Relaxed structures from a DFT study of Y on Ga's site at the threading edge (a-type) dislocation in GaN (P63mc)

They can include metastable forms and reference structures, such as a clean host or a free molecule. Learned potentials proposed many of the starting structures, and made any amorphous part.

The defect in the dipole's cell (Ga339N340Y, charge -2), relaxed in r2SCAN:
680
Lattice="27.1054 0 -0.0001 1.511 27.6512 -0.0001 0 0 10.3674" pbc="T T T"
Ga 19.523 7.015 0
Ga 22.721 7.038 -0.001
Ga 17.975 9.809 0.004
Ga 21.075 9.776 0.004
Ga 14.912 9.944 0.003
Ga 24.165 9.854 0.005
Ga 27.195 10.046 0.004
Ga 11.896 10.13 0.003
Ga 19.52 12.548 0.006
Ga 22.579 12.57 0.006
Ga 16.497 12.694 0.004
Ga 25.589 12.766 0.004
Ga 13.5 12.892 0.004
Ga 1.447 13.052 0.003
Ga 10.527 13.12 0.003
Ga 4.454 13.261 0.003
Ga 7.516 13.283 0.003
Ga 21.039 15.267 0.003
Ga 18.053 15.425 0.004
Ga 24.02 15.469 0.004
Ga 15.073 15.654 0.005
Ga 26.989 15.756 0.005
Ga 12.077 15.858 0.005
Ga 2.9 15.967 0.005
Ga 9.046 16.011 0.006
Ga 5.971 16.051 0.005
Ga 16.709 18.391 0.01
Ga 25.353 18.452 0.01
Ga 13.688 18.597 0.005
Ga 1.285 18.674 0.006
Ga 10.618 18.743 0.005
Ga 4.384 18.792 0.005
Ga 7.507 18.813 0.005
Ga 18.729 21.071 0.006
Ga 23.332 21.097 0.005
Ga 12.319 21.446 0
Ga 2.675 21.487 0
Ga 9.112 21.542 0.001
Ga 5.898 21.558 0
Ga 17.421 23.891 0.002
Ga 24.652 23.912 0.002
Ga 14.099 24.083 0
Ga 27.993 24.108 -0.001
Ga 19.331 26.528 0
Ga 22.738 26.53 0
N 17.978 9.82 1.949
N 21.078 9.785 1.948
N 24.17 9.864 1.948
N 14.908 9.958 1.95
N 11.878 10.147 1.948
N 27.211 10.058 1.946
N 3.037 10.377 1.927
N 8.943 10.419 1.927
N 5.989 10.65 1.904
N 19.527 12.565 1.941
N 22.573 12.587 1.94
N 16.504 12.706 1.945
N 25.582 12.777 1.943
N 13.508 12.913 1.948
N 1.438 13.064 1.941
N 10.533 13.134 1.942
N 4.439 13.291 1.934
N 7.527 13.312 1.934
N 21.037 15.298 1.924
N 18.047 15.43 1.936
N 24.024 15.473 1.935
N 15.08 15.677 1.947
N 26.979 15.775 1.944
N 12.086 15.875 1.946
N 2.89 15.984 1.943
N 9.057 16.027 1.944
N 5.971 16.064 1.944
N 19.572 18.111 1.911
N 22.489 18.128 1.911
N 16.683 18.427 1.945
N 25.375 18.485 1.944
N 13.677 18.613 1.947
N 1.293 18.687 1.946
N 4.388 18.796 1.948
N 7.511 18.817 1.949
N 10.619 18.752 1.948
N 18.565 21.142 1.944
N 23.489 21.164 1.942
N 15.472 21.292 1.949
N 26.6 21.334 1.947
N 19.522 1.532 1.961
N 16.187 1.594 1.964
N 22.866 1.581 1.964
N 26.257 1.734 1.961
N 12.813 1.753 1.962
N 2.563 1.917 1.963
N 9.42 1.931 1.964
N 5.995 2.093 1.97
N 17.882 4.283 1.959
N 21.166 4.269 1.959
N 24.475 4.344 1.959
N 14.586 4.379 1.96
N 0.731 4.504 1.961
N 11.244 4.543 1.962
N 4.166 4.714 1.969
N 7.821 4.733 1.97
N 19.525 7.015 1.955
N 22.734 7.037 1.955
N 16.324 7.079 1.955
N 13.122 7.219 1.956
N 25.955 7.152 1.955
N 2.092 7.368 1.953
N 9.894 7.419 1.954
N 5.212 7.799 1.954
N 6.781 7.81 1.954
N 12.303 21.444 1.952
N 2.691 21.48 1.952
N 5.903 21.549 1.953
N 9.11 21.535 1.953
N 17.482 23.882 1.974
N 24.591 23.898 1.973
N 14.113 24.064 1.961
N 27.98 24.084 1.96
N 4.209 24.225 1.958
N 10.798 24.212 1.959
N 7.507 24.27 1.958
N 19.344 26.46 1.974
N 22.723 26.46 1.974
N 15.926 26.642 1.962
N 26.157 26.643 1.961
N 2.453 26.82 1.96
N 12.545 26.82 1.961
N 5.834 26.972 1.963
N 9.177 26.972 1.963
N 21.032 23.626 2.084
Ga 19.913 19.942 2.491
Ga 22.144 19.959 2.488
Ga 17.848 0.674 2.59
Ga 21.198 0.673 2.59
Ga 14.465 0.831 2.59
Ga 24.594 0.829 2.59
Ga 0.894 1.006 2.59
Ga 11.08 1.009 2.59
Ga 4.311 1.177 2.587
Ga 7.679 1.179 2.587
Ga 16.216 3.44 2.591
Ga 19.521 3.378 2.59
Ga 22.834 3.425 2.591
Ga 12.88 3.592 2.59
Ga 26.189 3.57 2.59
Ga 2.484 3.755 2.594
Ga 9.499 3.772 2.593
Ga 5.996 3.971 2.595
Ga 17.909 6.122 2.593
Ga 21.136 6.107 2.593
Ga 14.686 6.218 2.592
Ga 24.375 6.179 2.592
Ga 0.529 6.335 2.591
Ga 11.45 6.378 2.591
Ga 3.818 6.53 2.592
Ga 8.177 6.552 2.593
Ga 19.52 8.849 2.597
Ga 16.403 8.916 2.597
Ga 22.65 8.87 2.597
Ga 25.757 8.983 2.598
Ga 13.325 9.057 2.597
Ga 1.7 9.186 2.599
Ga 10.293 9.245 2.598
Ga 4.612 9.551 2.592
Ga 7.379 9.567 2.592
Ga 17.98 11.65 2.598
Ga 21.058 11.611 2.597
Ga 24.131 11.693 2.597
Ga 14.946 11.798 2.597
Ga 27.152 11.896 2.596
Ga 11.946 11.994 2.596
Ga 3.009 12.194 2.596
Ga 8.973 12.237 2.595
Ga 5.989 12.403 2.596
Ga 19.513 14.381 2.595
Ga 22.574 14.402 2.594
Ga 16.499 14.538 2.595
Ga 25.583 14.607 2.594
Ga 13.521 14.76 2.596
Ga 1.442 14.893 2.596
Ga 10.528 14.964 2.596
Ga 4.449 15.094 2.598
Ga 7.508 15.115 2.598
Ga 21.037 17.096 2.578
Ga 18.057 17.25 2.59
Ga 24.015 17.292 2.59
Ga 15.122 17.524 2.596
Ga 26.947 17.611 2.597
Ga 12.109 17.713 2.595
Ga 2.868 17.808 2.596
Ga 5.955 17.887 2.596
Ga 9.051 17.852 2.596
Ga 16.96 20.255 2.593
Ga 25.105 20.306 2.592
Ga 13.843 20.449 2.589
Ga 1.133 20.514 2.589
Ga 4.316 20.626 2.591
Ga 7.504 20.649 2.592
Ga 10.684 20.586 2.591
Ga 19.141 22.917 2.621
Ga 22.925 22.936 2.619
Ga 15.736 23.119 2.585
Ga 26.345 23.156 2.585
Ga 2.578 23.313 2.587
Ga 12.418 23.28 2.588
Ga 5.87 23.387 2.589
Ga 9.139 23.374 2.589
Ga 21.033 25.532 2.614
Ga 17.586 25.722 2.584
Ga 24.487 25.735 2.584
Ga 14.195 25.901 2.588
Ga 27.898 25.917 2.588
Ga 4.174 26.068 2.587
Ga 7.506 26.117 2.587
Ga 10.831 26.057 2.588
N 17.914 6.131 4.546
N 21.129 6.118 4.546
N 14.711 6.222 4.544
N 24.349 6.189 4.544
N 0.447 6.33 4.541
N 11.536 6.37 4.541
N 3.561 6.496 4.522
N 8.44 6.516 4.522
N 19.517 8.847 4.541
N 16.405 8.909 4.541
N 22.644 8.867 4.54
N 13.343 9.045 4.539
N 25.741 8.975 4.538
N 1.662 9.171 4.534
N 10.334 9.226 4.535
N 4.54 9.54 4.504
N 7.454 9.557 4.505
N 17.97 11.634 4.537
N 21.057 11.599 4.536
N 24.14 11.677 4.535
N 14.94 11.783 4.539
N 27.158 11.883 4.536
N 11.943 11.977 4.539
N 3.006 12.191 4.527
N 8.979 12.233 4.527
N 5.99 12.369 4.516
N 19.501 14.352 4.526
N 22.588 14.374 4.526
N 16.494 14.526 4.534
N 25.591 14.597 4.533
N 13.514 14.741 4.54
N 1.448 14.883 4.534
N 10.521 14.953 4.537
N 4.456 15.077 4.532
N 7.501 15.098 4.532
N 21.039 17.017 4.496
N 18.084 17.245 4.52
N 23.992 17.289 4.519
N 15.14 17.508 4.54
N 26.931 17.601 4.538
N 12.114 17.7 4.541
N 2.864 17.797 4.539
N 9.047 17.84 4.54
N 5.952 17.877 4.539
N 20.244 19.857 4.54
N 21.817 19.869 4.539
N 17.11 20.239 4.545
N 24.958 20.293 4.544
N 13.889 20.441 4.548
N 28.194 20.51 4.546
N 4.302 20.625 4.546
N 7.503 20.647 4.546
N 10.695 20.581 4.547
N 2.571 23.324 4.55
N 5.868 23.395 4.549
N 9.14 23.381 4.549
N 17.844 0.703 4.556
N 21.201 0.704 4.556
N 14.466 0.856 4.553
N 24.592 0.858 4.553
N 0.891 1.034 4.554
N 11.083 1.032 4.554
N 4.314 1.209 4.558
N 7.676 1.208 4.558
N 19.521 3.398 4.552
N 22.831 3.449 4.551
N 16.217 3.46 4.551
N 12.889 3.608 4.551
N 26.179 3.592 4.55
N 2.469 3.772 4.557
N 9.515 3.785 4.558
N 5.996 4.034 4.57
N 19.181 22.935 4.596
N 22.888 22.955 4.594
N 15.754 23.121 4.552
N 26.328 23.162 4.55
N 12.424 23.287 4.551
N 21.034 25.58 4.6
N 17.59 25.744 4.552
N 24.484 25.761 4.551
N 14.197 25.92 4.553
N 27.895 25.941 4.552
N 4.176 26.091 4.553
N 7.506 26.134 4.552
N 10.829 26.077 4.553
Ga 4.886 7.713 5.088
Ga 7.111 7.728 5.088
Ga 16.185 1.615 5.18
Ga 19.522 1.551 5.182
Ga 22.866 1.606 5.18
Ga 12.816 1.772 5.18
Ga 26.254 1.759 5.18
Ga 2.559 1.939 5.18
Ga 9.425 1.95 5.18
Ga 5.996 2.126 5.177
Ga 17.883 4.292 5.181
Ga 21.163 4.28 5.181
Ga 14.592 4.387 5.179
Ga 24.468 4.356 5.179
Ga 0.712 4.511 5.176
Ga 11.263 4.546 5.176
Ga 4.122 4.734 5.182
Ga 7.867 4.751 5.182
Ga 19.523 7.014 5.183
Ga 22.72 7.037 5.183
Ga 16.335 7.075 5.182
Ga 25.911 7.148 5.181
Ga 13.168 7.211 5.18
Ga 1.946 7.353 5.181
Ga 10.043 7.401 5.181
Ga 17.975 9.809 5.188
Ga 21.074 9.775 5.188
Ga 14.912 9.944 5.187
Ga 24.165 9.853 5.188
Ga 27.195 10.046 5.187
Ga 11.896 10.13 5.186
Ga 3.013 10.373 5.182
Ga 8.97 10.414 5.182
Ga 5.991 10.572 5.171
Ga 19.52 12.547 5.189
Ga 22.58 12.569 5.19
Ga 16.497 12.694 5.188
Ga 25.589 12.767 5.187
Ga 13.501 12.894 5.187
Ga 1.446 13.054 5.186
Ga 10.527 13.121 5.187
Ga 4.453 13.262 5.187
Ga 7.516 13.283 5.187
Ga 21.039 15.263 5.187
Ga 18.053 15.425 5.187
Ga 24.02 15.47 5.187
Ga 15.077 15.66 5.187
Ga 26.984 15.763 5.187
Ga 12.079 15.86 5.189
Ga 2.898 15.969 5.189
Ga 9.047 16.011 5.189
Ga 5.971 16.052 5.189
Ga 19.647 18.1 5.184
Ga 22.417 18.118 5.184
Ga 16.725 18.41 5.188
Ga 25.336 18.472 5.188
Ga 13.695 18.601 5.189
Ga 1.278 18.679 5.189
Ga 10.621 18.744 5.189
Ga 4.382 18.793 5.188
Ga 7.507 18.813 5.188
Ga 18.83 21.102 5.176
Ga 23.23 21.125 5.175
Ga 15.557 21.284 5.183
Ga 26.518 21.331 5.182
Ga 12.329 21.446 5.183
Ga 2.666 21.488 5.183
Ga 9.114 21.542 5.184
Ga 5.896 21.558 5.184
Ga 21.034 23.698 5.237
Ga 17.492 23.903 5.174
Ga 24.581 23.922 5.173
Ga 14.124 24.08 5.179
Ga 27.969 24.105 5.179
Ga 4.206 24.246 5.18
Ga 10.8 24.23 5.181
Ga 7.507 24.288 5.181
Ga 19.334 26.496 5.181
Ga 22.734 26.499 5.181
Ga 15.93 26.666 5.182
Ga 26.152 26.671 5.181
Ga 2.451 26.848 5.181
Ga 12.547 26.843 5.181
Ga 5.837 26.999 5.179
Ga 9.174 26.997 5.179
N 19.522 1.532 7.149
N 16.184 1.597 7.145
N 22.869 1.585 7.145
N 26.259 1.736 7.144
N 12.812 1.754 7.145
N 2.564 1.918 7.147
N 9.42 1.932 7.147
N 17.882 4.283 7.143
N 21.166 4.27 7.142
N 24.476 4.345 7.142
N 14.585 4.38 7.143
N 0.731 4.504 7.144
N 11.243 4.543 7.145
N 19.525 7.015 7.138
N 22.734 7.037 7.138
N 16.324 7.08 7.139
N 13.122 7.219 7.14
N 25.956 7.153 7.139
N 2.093 7.368 7.136
N 9.894 7.419 7.137
N 5.212 7.799 7.137
N 6.781 7.81 7.138
N 17.978 9.82 7.133
N 21.078 9.785 7.132
N 24.17 9.864 7.131
N 14.908 9.958 7.134
N 11.878 10.147 7.131
N 27.211 10.058 7.129
N 3.037 10.376 7.111
N 8.943 10.419 7.111
N 5.989 10.65 7.088
N 19.527 12.565 7.125
N 22.573 12.587 7.124
N 16.504 12.706 7.129
N 25.582 12.777 7.126
N 13.508 12.912 7.131
N 1.439 13.063 7.124
N 10.533 13.133 7.125
N 4.44 13.29 7.117
N 7.527 13.312 7.118
N 21.037 15.298 7.108
N 18.047 15.43 7.12
N 24.024 15.473 7.119
N 15.079 15.675 7.13
N 26.98 15.773 7.127
N 12.085 15.874 7.13
N 2.89 15.984 7.127
N 9.057 16.027 7.128
N 5.972 16.064 7.127
N 19.572 18.114 7.099
N 22.488 18.132 7.098
N 16.68 18.422 7.124
N 25.378 18.479 7.122
N 13.676 18.612 7.131
N 1.295 18.686 7.129
N 4.388 18.796 7.131
N 7.51 18.817 7.132
N 10.618 18.752 7.132
N 18.552 21.114 7.097
N 23.501 21.136 7.096
N 15.467 21.292 7.134
N 26.604 21.334 7.132
N 12.301 21.444 7.135
N 2.693 21.48 7.135
N 5.903 21.549 7.136
N 9.109 21.535 7.137
N 17.44 23.898 7.13
N 24.632 23.915 7.128
N 14.104 24.067 7.138
N 27.989 24.086 7.138
N 4.212 24.226 7.14
N 10.795 24.213 7.141
N 7.507 24.271 7.141
N 19.327 26.472 7.147
N 22.741 26.473 7.147
N 15.923 26.645 7.146
N 26.161 26.646 7.145
N 2.454 26.821 7.143
N 12.544 26.821 7.144
N 5.835 26.973 7.146
N 9.177 26.973 7.146
N 5.995 2.094 7.153
N 4.167 4.714 7.152
N 7.821 4.733 7.154
N 21.035 23.638 7.261
Ga 19.912 19.946 7.683
Ga 22.144 19.963 7.681
Ga 23.052 22.91 7.749
Ga 17.84 0.682 7.775
Ga 21.205 0.682 7.775
Ga 14.463 0.834 7.773
Ga 24.596 0.832 7.773
Ga 0.895 1.008 7.774
Ga 11.079 1.01 7.774
Ga 4.311 1.178 7.771
Ga 7.678 1.179 7.771
Ga 16.214 3.443 7.774
Ga 19.521 3.38 7.775
Ga 22.836 3.429 7.774
Ga 12.879 3.593 7.774
Ga 26.19 3.571 7.774
Ga 2.485 3.756 7.777
Ga 9.498 3.773 7.777
Ga 5.996 3.971 7.778
Ga 17.909 6.123 7.777
Ga 21.136 6.108 7.776
Ga 14.686 6.219 7.775
Ga 24.376 6.181 7.776
Ga 0.53 6.335 7.775
Ga 11.45 6.379 7.774
Ga 3.818 6.531 7.776
Ga 8.177 6.552 7.777
Ga 19.52 8.849 7.78
Ga 16.403 8.917 7.781
Ga 22.65 8.87 7.78
Ga 25.757 8.983 7.781
Ga 13.325 9.057 7.781
Ga 1.7 9.187 7.782
Ga 10.292 9.245 7.782
Ga 4.612 9.551 7.776
Ga 7.379 9.567 7.775
Ga 17.98 11.65 7.781
Ga 21.058 11.611 7.781
Ga 24.131 11.693 7.781
Ga 14.946 11.798 7.781
Ga 27.152 11.896 7.779
Ga 11.946 11.994 7.779
Ga 3.01 12.193 7.779
Ga 8.973 12.237 7.779
Ga 5.989 12.403 7.78
Ga 19.513 14.381 7.778
Ga 22.574 14.402 7.778
Ga 16.499 14.538 7.779
Ga 25.583 14.607 7.778
Ga 13.521 14.758 7.779
Ga 1.443 14.892 7.779
Ga 10.528 14.964 7.78
Ga 4.45 15.093 7.782
Ga 7.508 15.115 7.781
Ga 21.037 17.097 7.762
Ga 18.056 17.25 7.774
Ga 24.015 17.292 7.774
Ga 15.119 17.52 7.777
Ga 26.95 17.608 7.778
Ga 12.108 17.712 7.779
Ga 2.87 17.807 7.78
Ga 5.956 17.886 7.78
Ga 9.05 17.852 7.78
Ga 16.949 20.243 7.768
Ga 25.115 20.294 7.767
Ga 13.837 20.447 7.771
Ga 1.138 20.512 7.771
Ga 4.317 20.626 7.774
Ga 7.504 20.648 7.775
Ga 10.682 20.585 7.774
Ga 19.011 22.887 7.751
Ga 15.71 23.12 7.768
Ga 26.369 23.158 7.767
Ga 2.584 23.314 7.769
Ga 12.411 23.281 7.769
Ga 5.871 23.387 7.772
Ga 9.138 23.374 7.772
Ga 21.034 25.603 7.752
Ga 17.578 25.727 7.776
Ga 24.496 25.74 7.775
Ga 14.191 25.903 7.772
Ga 27.902 25.919 7.772
Ga 4.175 26.069 7.771
Ga 7.506 26.117 7.771
Ga 10.83 26.058 7.771
N 17.827 0.729 9.742
N 21.218 0.731 9.741
N 14.462 0.86 9.737
N 24.597 0.863 9.736
N 0.893 1.037 9.737
N 11.08 1.034 9.738
N 4.315 1.21 9.742
N 7.675 1.209 9.742
N 19.521 3.405 9.735
N 16.213 3.469 9.735
N 22.836 3.458 9.734
N 12.888 3.611 9.735
N 26.18 3.594 9.734
N 2.469 3.773 9.741
N 9.514 3.786 9.741
N 17.913 6.133 9.73
N 21.129 6.12 9.73
N 14.71 6.225 9.728
N 24.351 6.192 9.728
N 0.448 6.331 9.724
N 11.535 6.371 9.725
N 3.561 6.496 9.705
N 8.439 6.516 9.706
N 19.518 8.848 9.725
N 16.405 8.91 9.724
N 22.644 8.869 9.724
N 13.342 9.046 9.723
N 25.741 8.976 9.721
N 1.662 9.171 9.717
N 10.334 9.226 9.718
N 4.54 9.54 9.688
N 7.454 9.556 9.688
N 17.971 11.635 9.72
N 21.057 11.599 9.72
N 24.139 11.678 9.719
N 14.94 11.783 9.722
N 27.158 11.883 9.72
N 11.942 11.976 9.722
N 3.007 12.189 9.71
N 8.979 12.232 9.711
N 5.991 12.368 9.699
N 19.502 14.354 9.71
N 22.587 14.375 9.709
N 16.494 14.525 9.718
N 25.591 14.596 9.716
N 13.511 14.737 9.723
N 1.452 14.879 9.718
N 10.52 14.951 9.72
N 4.457 15.075 9.715
N 7.501 15.097 9.716
N 21.039 17.024 9.679
N 18.081 17.245 9.704
N 23.994 17.289 9.703
N 15.129 17.497 9.722
N 26.942 17.59 9.72
N 12.109 17.697 9.725
N 2.869 17.794 9.722
N 9.046 17.839 9.724
N 5.953 17.876 9.723
N 20.232 19.878 9.733
N 21.827 19.891 9.732
N 17.063 20.206 9.727
N 25.006 20.26 9.725
N 13.872 20.435 9.73
N 28.211 20.504 9.728
N 4.307 20.624 9.729
N 7.502 20.646 9.729
N 10.69 20.58 9.73
N 18.918 22.847 9.689
N 23.15 22.873 9.688
N 15.698 23.12 9.736
N 26.383 23.162 9.735
N 2.587 23.323 9.733
N 12.408 23.286 9.734
N 5.871 23.395 9.732
N 9.136 23.381 9.733
N 17.582 25.742 9.744
N 21.035 25.732 9.713
N 24.493 25.76 9.743
N 14.19 25.922 9.737
N 27.902 25.943 9.736
N 4.178 26.092 9.736
N 7.506 26.134 9.736
N 10.826 26.078 9.737
N 5.996 4.035 9.754
Y 21.031 23.556 10.187
Ga 4.886 7.713 10.272
Ga 7.111 7.728 10.272
Ga 16.177 1.627 10.366
Ga 19.522 1.557 10.362
Ga 22.875 1.618 10.366
Ga 12.813 1.775 10.364
Ga 26.257 1.761 10.364
Ga 2.56 1.941 10.364
Ga 9.424 1.951 10.364
Ga 5.996 2.127 10.361
Ga 17.881 4.294 10.364
Ga 21.165 4.282 10.364
Ga 14.589 4.391 10.363
Ga 24.471 4.361 10.363
Ga 0.713 4.512 10.36
Ga 11.262 4.547 10.359
Ga 4.123 4.734 10.365
Ga 7.867 4.752 10.366
Ga 16.335 7.077 10.366
Ga 13.166 7.212 10.364
Ga 25.912 7.15 10.364
Ga 1.947 7.354 10.364
Ga 10.043 7.401 10.364
Ga 3.014 10.372 10.366
Ga 8.97 10.413 10.366
Ga 5.991 10.571 10.355
Ga 19.646 18.104 10.365
Ga 22.418 18.123 10.366
Ga 15.53 21.28 10.365
Ga 26.546 21.327 10.365
Ga 4.213 24.248 10.365
Ga 10.793 24.232 10.365
Ga 7.506 24.289 10.366
Ga 15.925 26.67 10.365
Ga 26.158 26.676 10.365
Ga 12.543 26.846 10.365
Ga 2.454 26.85 10.365
Ga 5.838 27 10.363
Ga 9.173 26.998 10.363
